Simulation summary

When a Zn atom (bonded to 5 O at 1.95 to 2.18 Å) in amorphous InGaZnO4 (cooled at 3 K/ps) (defect-free, quenched sample 8) is calculated with LAK on r²SCAN geometries (remark: such values missed their lab check; a learned potential made the glass), the quadrupole coupling C_Q of ⁶⁷Zn is 19.6 MHz. We ran r²SCAN on a Zn atom (bonded to 4 O at 1.89 to 2.02 Å) in amorphous indium gallium zinc oxide with an atomic ratio of In:Ga:Zn = 2:2:1 (defect-free, quenched sample 4) (remark: such values missed their lab check; a learned potential made the glass) and found that its quadrupole coupling C_Q of ⁶⁷Zn is -24.2 MHz and its field-gradient asymmetry η is 0.29. When a Zn atom (neighbours O at 1.98, 1.99, 1.99 and 2.04 Å; nearest metal Zn at 2.71 Å; 2.05 Å from the defect) at an O vacancy (charge +2; the missing O was bonded to 4 Zn; nearest metals Zn at 1.7 Å, Zn at 2.1 Å, Zn at 2.9 Å, Zn at 2.9 Å and Zn at 3.0 Å) in amorphous In-Zn oxide (In:Zn = 1:5) is calculated with HSE06 on r²SCAN geometries (remark: such values missed their lab check; a learned potential made the glass), the quadrupole coupling C_Q of ⁶⁷Zn is -12.3 MHz and the field-gradient asymmetry η is 0.66. We ran LAK on r²SCAN geometries on a Zn atom (neighbours O at 1.91, 1.99 and 2.03 Å; H at 1.72 Å; nearest metal Ga at 3.12 Å; 1.72 Å from the defect) at an O vacancy holding one H (charge +1; as H on metal; the missing O was bonded to 1 In and 2 Ga; nearest metals Zn at 2.0 Å, In at 2.3 Å, Ga at 2.7 Å, Ga at 3.1 Å and Ga at 3.4 Å) in amorphous indium gallium zinc oxide with an atomic ratio of In:Ga:Zn = 1:4:1 (remark: such values missed their lab check; a learned potential made the glass; includes a lasting rearrangement of the glass; the sign means little, as η is near 1) and found that its quadrupole coupling C_Q of ⁶⁷Zn is -15.4 MHz and its field-gradient asymmetry η is 0.94.